First-principles data

When MoO$_{2}$Cl$_{2}$* dissociation into MoO$_{2}$Cl* and Cl* on the Si-terminated (112) surface of tetragonal MoSi$_{2}$ with 7.3 preadsorbed H atoms per nm² (simulation cell of 1.24 nm² in the surface plane) is calculated with optB88-vdW//rev-vdW-DF2 (remark: the same calculation in rev-vdW-DF2 missed its lab check on clean surfaces' barriers; the surface itself rearranges; the layer rearranges into a higher form than its reference, and a lower one may exist; an adsorbed state may be short-lived; it may split as it lands), the forward activation barrier from the adsorbed reactant is 0.20 eV.
When the band of the antisymmetric C-H stretch of CH2 bonded to C and Ru (2 modes per cell) at the reacting site after the step Ru(dmbd)(CO)3 → Ru(dmbd)(CO)2* + CO* (dmbd = 2,3-dimethylbutadiene) on Mo(110) with no preadsorbed species (lateral cell size 1.1 nm²) is calculated with PBEsol (remark: not checked against measurements; the product may have lower forms), the integrated IR absorption intensity per cell, polarised along the surface normal is 0.6 km/mol.
When decomposition of adsorbed RhCl(CO)$_{2}$ to adsorbed RhCl(CO) and adsorbed CO on Rh(211) with 11.2 preadsorbed H atoms per nm² (simulation cell of 1.07 nm² in the surface plane) is calculated with harmonic transition-state theory on optB88-vdW//rev-vdW-DF2 (remark: the same calculation in rev-vdW-DF2 missed its lab check on clean surfaces' barriers; the barrier may be too high, as the path starts above the reactants' lowest state; may be too fast, as any rise to the separated fragments isn't counted), the log10 of the forward rate constant in s⁻¹ at 200 °C is 8.6, the log10 of the forward rate constant in s⁻¹ at 300 °C is 9.3 and the log10 of the forward rate constant in s⁻¹ at 400 °C is 9.8.
When vacancy-mediated migration of hafnium in hexagonal Ti$_{2}$AlC (P6$_{3}$/mmc, no. 194) (Al-site substitutional–vacancy pair, vacancy also on the Al site) is calculated with RPBE on r2SCAN geometries (remark: not checked against measurements; an upper bound; activation energies built on it missed their lab check), the in-plane migration barrier, (001) plane is 0.96 eV and the E$_{saddle}$,max (solute hops) − E$_{min}$ (solute–vacancy pair) is 0.74 eV.
We ran HSE06 on r2SCAN+rVV10 geometries on (Li, Hf) co-doped layered hexagonal AlN with 2.08% Li and 4.17% Hf on the cation sites, layers held flat (relaxed lattice parameters and positions (zero stress), one Al$_{45}$Hf$_{2}$LiN$_{48}$ SQS, no configurational averaging) (remark: not checked against measurements) and found that its ΔE vs. wurtzite (B4) is 173.6 meV per formula unit.
We ran rev-vdW-DF2//r2SCAN+rVV10 on the ligand transfer F* + Al(NMe2)3 → NMe2* + AlF(NMe2)2, which hands NMe2 to a top Li atom (originally bonded to 5 F) on LiF(100) facet (lateral cell area of 1.18 nm²) (remark: r2SCAN+rVV10 missed its lab check on barriers; a higher saddle may lie on the way; a lower path may exist; a surface atom is also pulled from its site; the product has a lower form; the saddle may be that of another motion) and found that its E$_{a}$,overall (largest rise from any state to a later one, incl. desorption) is 3.71 eV.
We ran optB88-vdW//rev-vdW-DF2 on the reaction Si3H8* → SiH3SiHSiH3* + H* on Si-terminated IrSi(011) (axes b < a < c) precovered with 2.5 CH2CHCH2 per nm² (simulation cell of 1.57 nm² in the surface plane) (remark: the same calculation in rev-vdW-DF2 missed its lab check on clean surfaces' barriers; the layer rearranges into a higher form than its reference, and a lower one may exist; it binds differently on the clean surface; the clean surface's value is doubtful) and found that its coverage-induced shift of the transition-state energy from its clean-surface value, both relative to the gas phase is 1.10 eV.
When the reaction Si2Cl6* → 2 SiCl3* on Co/Si-terminated CoSi(100) precovered with 1.9 (Cp) per nm² (simulation cell of 1.56 nm² in the surface plane) is calculated with RPBE//rev-vdW-DF2 (remark: the barrier may be far too high, as the path may not begin at the reactant's lowest pose; the clean surface's value is doubtful; the clean surface's cell may differ in width), the coverage-induced shift of the transition-state energy from its clean-surface value, both relative to the gas phase is 1.62 eV.
We ran r2SCAN on an O atom (bonded to 1 Ga and 2 Zn; to 2 Ga and 2 Zn without the defect; 2.98 Å from the defect) at an O vacancy holding two H (charge +2; as one H on metal and a hydroxyl; the missing O was bonded to 2 Ga and 1 Zn; nearest metals Ga at 1.9 Å, Ga at 1.9 Å, Ga at 3.5 Å, Zn at 3.8 Å and Ga at 3.8 Å) in a-GaZnO (Ga:Zn = 1:1) (remark: not checked against measurements; a learned potential made the glass; includes a lasting rearrangement of the glass; without the cell's charged background, about 0.2 eV higher per unit of positive charge; with the core hole its sign may differ) and found that its initial-state O 1s core-level shift (CLS) from the mean O binding energy in the defect-free film is 0.44 eV and its initial-state O 1s core-level binding energy shift relative to the same atom in the defect-free structure is -0.11 eV.
When La_Hf in the Mo(110)/m-HfO$_{2}$(010)/Mo(110) stack (in monoclinic HfO$_{2}$, 8.0 Å from the outermost electrode layer at interface 1, site with 7 O nearest neighbours, areal density 9.4×10¹³ cm⁻²) is calculated with HSE06 (remark: one site in one model; a hybrid's energy for a metal is a doubtful reference; not checked against measurements), the E$_{form}$ at the electrode E$_{F}$ vs. dhcp La and hcp Hf is 0.90 eV.
When a pair made of sulfur on the nitrogen site and lithium on the aluminum site (SN–LiAl) in AlN (defect charge of -1) is calculated with r2SCAN, the 2-atom average of the Al net atomic charge (Bader) at 3.7 Å from the defect center is 2.40 e.
When adsorbed CuI splitting into Cu* and I* on the Al-terminated θ-CuAl$_{2}$ (001) facet precovered with 3.4 CH$_{3}$CH(CH$_{2}$)CH$_{3}$ per nm² (simulation cell of 1.46 nm² in the surface plane) is calculated with harmonic transition-state theory on r2SCAN+rVV10//rev-vdW-DF2 (remark: the same calculation in rev-vdW-DF2 missed its lab check on clean surfaces' barriers; the surface itself rearranges; DFT didn't follow the whole path), the log10 of the forward rate constant in s⁻¹ at 200 °C is 9.8, the log10 of the forward rate constant in s⁻¹ at 300 °C is 10.2, the log10 of the forward rate constant in s⁻¹ at 400 °C is 10.5, the log10 of the backward rate constant in site⁻¹ s⁻¹ at 300 °C and unit coverages is 7.7 and the log₁₀ of the reaction probability per gas-surface collision at 300 °C, without blocking by the layer is 0.0.
We ran r2SCAN on r2SCAN+rVV10 geometries on an N atom (in C8H25HfN4; bonded to H, 2 C and Hf) of reacted Hf(NMe2)4 (split into C6H18HfN3 (on O) and C2H7N (with H from the slab, with no bond to the surface)) on GaN(10$\bar{1}$0) with coadsorbed OH and H, one on each first-layer Ga and N atom, respectively (surface coverage 1.01 nm⁻²) (remark: other products may be lower) and found that its Q$_{Bader}$ of N (ground state) is -1.18 e, its net Bader charge of the core-ionized nitrogen atom, core-hole charge included is -1.18 e and its Bader electrons gained by the adsorbate upon core-hole creation (overestimates the charge transfer) is 0.09.
When a pair made of an oxygen self-interstitial and germanium on the gallium site ($\mathrm{O_{i}}$–$\mathrm{Ge_{Ga}}$) in β-Ga$_{2}$O$_{3}$ (charge 0, spin 1/2, on the Ga site with 4 O at a mean 1.84 Å, about C1 symmetry, nucleus: O with 1 Ge at 1.88 Å, 1 Ga at 1.99 Å and 1 O at 2.00 Å, part of the defect and with the most spin) is calculated with PBEsol on HSE06 geometries (remark: this charge is never the stable one), the ¹⁷O isotropic hyperfine coupling constant is -84.0 MHz, the anisotropic ¹⁷O hyperfine coupling constant b (A∥ = a + 2b) is -85.1 MHz, the electric quadrupole interaction constant eQV_zz/h of O-17 is -7.97 MHz and the spin density integrated over the atom's Voronoi cell is 0.535 electrons.
When an Al atom (bonded to 5 O at 1.77 to 2.04 Å; 2.6 Å from the defect's centre; 2.0 Å into the amorphous Al2O3 from the interface) at an O vacancy with added 2 H (charge 0; 0.2 Å into the Si from the interface) in a stack of Al$_{2}$O$_{3}$ on (001) silicon is calculated with HSE06 (remark: one small model of the interface; includes a wider rearrangement of the stack), the ground-state IAO charge of Al is 1.32 e.
When an In atom (bonded to 5 O; 3.59 Å from the defect) at interstitial H (charge -1; as H on metal; nearest metals Zn at 1.7 Å, Zn at 2.0 Å, In at 2.4 Å, In at 2.8 Å and Ga at 3.6 Å) in amorphous In-Ga-Zn-O (In:Ga:Zn = 2:3:1) is calculated with HSE06 on r2SCAN geometries (remark: such values missed their lab check, which had only other elements; a learned potential made the glass; usually not the lowest form at this charge; includes a lasting rearrangement of the glass), the C_Q (e²qQ/h) of ¹¹⁵In is 214 MHz.
We ran binary-encounter-Bethe (BEB) theory on G0W0 levels//ωB97X-D3(BJ) on gaseous HfCl3(NiPr2) (name: trichloro(diisopropylamido)hafnium) (remark: not checked against measurements) and found that its total electron-impact ionization cross section Q$_{ion}$(70 eV) is 33.7 Å², its total electron-impact ionization cross section Q$_{ion}$(100 eV) is 32.5 Å², its total electron-impact ionization cross section Q$_{ion}$(200 eV) is 25.5 Å², its total electron-impact ionization cross section Q$_{ion}$(500 eV) is 14.8 Å² and its total electron-impact ionization cross section Q$_{ion}$(1000 eV) is 8.91 Å².
When Ca on Zr's site next to Ta on Zr's site in monoclinic ZrO2 (P21/c) (charge 0, spin 1/2, about C1 symmetry, nucleus: Zr with 7 O at 2.07 to 2.22 Å, 2.22 Å from the atom with the most spin) is calculated with r2SCAN on HSE06 geometries (remark: this charge is never the stable one; the isotropic part is numerically unsure by about 3 MHz; the isotropic part lacks core polarization; in a test radical the isotropic part was over 25% off the all-electron value), the isotropic ⁹¹Zr HFCC is 9.66 MHz.
When oxygen-vacancy–nitrogen complex near the interface of an amorphous HfO$_{2}$ film on amorphous In$_{3}$GaZn$_{2}$O$_{8}$ (in the amorphous In$_{3}$GaZn$_{2}$O$_{8}$, 6.4 Å away from interface 1) is calculated with HSE06 (remark: one site in one model; shallow levels aren't counted; the defect moves or rebonds away from this site; includes a wider rearrangement of the stack; a more oxidized form may be more stable; its depth differs with its charge), the preferred charge state for a Fermi level at the valence band top of amorphous In$_{3}$GaZn$_{2}$O$_{8}$ is 5 e.
When Lu-substituted polar orthorhombic HfO$_{2}$ with Lu on 6.25% of cation sites and 1.56% of the O sites vacant to compensate it (ε = +2% (biaxial), (111) film, Hf$_{30}$Lu$_{2}$O$_{63}$ SQS supercell, uniform P reversal, oxygen moving across the cation planes via a Pbcm structure) is calculated with r2SCAN+rVV10 (remark: this method missed its lab check; real films switch at far lower fields), the intrinsic E$_{c}$ from the steepest slope of the path (forward) is 20.4 MV/cm and the intrinsic E$_{c}$ from the steepest slope of the path (backward) is 19.2 MV/cm.
We ran optB88-vdW on rev-vdW-DF2 geometries on an ordered monolayer of the carboxylic acid C19H38O2 (R-COOH → RCOO* + ½ H2, R = octadecyl) on bare (110)-oriented copper surface (coverage 5.58 molecules nm⁻², 1 per surface cell) (remark: not checked against measurements; noisy by about 0.05 eV) and found that its work function of the bare surface is 4.77 eV.
We ran LDA on anatase TiO2 with 2 Nd for Ti and 1 O vacancy in 16 formula units (lowest arrangement found, stress-free, space group Pm, the ideal anatase cell's axes a ≤ b) (remark: not checked against measurements; the anatase cell is partly reconstructed; functionals give different space groups) and found that its lattice parameter along the a axis is 3.748 Å, its lattice parameter b is 3.793 Å, its length of lattice vector c is 9.614 Å, its V/f.u. is 34.15 Å³ and its maximum lattice angle deviation from 90° is 1.7 °.
We ran r2SCAN+rVV10//rev-vdW-DF2 on SiFCH3 adsorbed on Pt(111) (remark: the same calculation in rev-vdW-DF2 missed its lab check) and found that its formation energy (gas-phase reference states: CH$_{4}$, SiH$_{4}$, HF, H$_{2}$) is -3.42 eV.
When the reaction Ge-Se + H2 → Ge-H + H-Se of one molecule with one Ge-Se bond in amorphous-phase GeSe (at one Ge–Se bond (2.48 Å) chosen for its low-lying transition state, where the attacked Ge has 2 Se and 2 Ge neighbors and the leaving Se has 2 Ge neighbors and a bond angle of 86°) is calculated with transition-state theory on r2SCAN+rVV10 (remark: not checked against measurements; a learned potential made the glass; no tunnelling or back reaction), the lg A at 900 °C (prefactor A in s⁻¹, incl. ZPVE contribution) is 12.0.
When an anatase TiO$_{2}$ supercell of 16 formula units with 1 La and 1 V substituting for Ti (most stable configuration found, fully relaxed cell, P1 symmetry, ideal anatase axes with a ≤ b) is calculated with PBEsol on r2SCAN+rVV10 geometries (remark: this method missed its lab check), the optical dielectric constant ε$_{opt}$ (E ∥ a) is 6.60, the electronic dielectric constant ε$_{∞}$ along b is 6.37 and the high-frequency dielectric constant along c is 6.10.
We ran harmonic transition-state theory on RPBE//rev-vdW-DF2 on the reaction RuCp2* → Ru(Cp)* + (Cp)* on Al-terminated RuAl(100) precovered with 2.5 (Cp) per nm² (simulation cell of 1.61 nm² in the surface plane) (remark: only an estimate, as no saddle converged; may be too fast, as any rise to the separated fragments isn't counted) and found that its log₁₀ of the reaction probability per gas-surface collision at 300 °C, without blocking by the layer is -39.2.
We ran PBEsol on the A step (close-packed, with a square microfacet) on the (111) surface of Co (Fm-3m) (unreconstructed, one layer high, from the vicinal (335) surface with terraces 7.8 Å wide, mean over the Co atoms with 9 neighbours within 2.94 Å) and found that its outward displacement from the bulk position normal to the vicinal surface is -0.06 Å, its mean bond-length relaxation (d − d$_{bulk}$)/d$_{bulk}$ is -1.1 %, its centroid of the occupied d-projected DOS with respect to E$_{F}$ is -2.08 eV and its atomic magnetic moment is 1.70 μ_B.
We ran harmonic transition-state theory on optB88-vdW//rev-vdW-DF2 on the reaction Al(C2H5)3* → Al(C2H5)2* + C2H5* on Al/Sc-terminated Al3Sc(111) precovered with 2.5 (Cp) per nm² (2.03 nm² cell) (remark: the same calculation in rev-vdW-DF2 missed its lab check on clean surfaces' barriers; the surface itself rearranges; may be too fast, as any rise to the separated fragments isn't counted) and found that its log10 of the forward rate constant in s⁻¹ at 200 °C is 8.7, its log10 of the forward rate constant in s⁻¹ at 300 °C is 9.4 and its log10 of the forward rate constant in s⁻¹ at 400 °C is 9.8.
When one He atom in amorphous-phase Sc$_{2}$O$_{3}$ (at one cell's bottleneck, in a ring of 3 Sc and 3 O atoms, centred 1.82 Å from the nearest atom of the undisturbed glass, closest contact He to Sc 1.92 Å) is calculated with r2SCAN+rVV10 (remark: a learned potential made the glass), the jump length across the barrier is 3.7 Å, the largest net host-atom displacement for the hop across the barrier is 0.8 Å, the E$_{TS}$ − E(shallower site) for that single hop at coarser settings is 0.87 eV and the diffusion barrier of that individual hop from its more stable site, with coarser settings is 1.04 eV.
When Si on Zn's site next to Sn on Zn's site in wurtzite ZnO (P63mc) (charge +2, Cs symmetry) is calculated with PBEsol at r2SCAN's lattice, the interatomic distance d_Si–O from the defect Si, averaged over 4 adjacent O atoms is 1.668 Å.
When gold on the gallium site (AuGa) in CuAu-I ordered InGaAs$_{2}$ (P$\bar{4}$m2, no. 115) (ordered alloy, ground-state structure in each charge state) is calculated with r2SCAN (remark: not checked against measurements), the minimum eigenvalue of the elastic dipole tensor P(q = -1), electron chemical potential at the VBM (positive for a defect that expands the host) is -0.3 eV, the intermediate principal value of the force dipole tensor (elastic dipole, positive for dilation of the crystal) in the -1 charge state, E$_{F}$ at the valence band top is 2.4 eV and the largest principal value of the elastic dipole tensor in charge state -1 with the Fermi level at the VBM (positive for lattice expansion) is 2.4 eV.
When an O atom (neighbours In at 2.11 Å (which has 5 O), In at 2.18 Å (5 O), In at 2.27 Å (6 O), In at 2.27 Å (6 O); 2.71 Å from the defect) at an O vacancy (charge 0; the missing O was bonded to 4 In; nearest metals In at 2.0 Å, In at 2.1 Å, In at 2.3 Å, In at 2.8 Å and In at 3.4 Å) in In$_{2}$O$_{3}$ with an amorphous structure is calculated with r2SCAN (remark: not checked against measurements; a learned potential made the glass; the structure isn't a minimum in HSE06; it may ionize in a larger cell; with the core hole its sign may differ), the initial-state O 1s core-level shift (CLS) from the mean O binding energy in the defect-free film is 0.61 eV and the initial-state O 1s core-level binding energy shift relative to the same atom in the defect-free structure is 0.53 eV.